compound & space group & theory & minimum first-shell coordination distance d_min of W [angstrom] & first-shell W bond distance (max.) [angstrom] \\
\hline
ReWS4 & Cm & r2SCAN+D3(BJ) & 2.396 & 2.441 \\